Calculated properties

Formula	Case	Theory	Remark	Mean Cl-Ru ICOHP (added Cl bonded to 3 Ru, in an fcc hollow) [eV]	Mean Cl-Ru bond order ICOBI (added Cl bonded to 3 Ru, in an fcc hollow)
ruthenium (0001) surface, bare before adsorption, with 5.3 × 10¹⁴ Cl atoms/cm² adsorbed	lateral cell area of 0.76 nm²	r2SCAN+rVV10	from a provisional projection	-1.81	0.26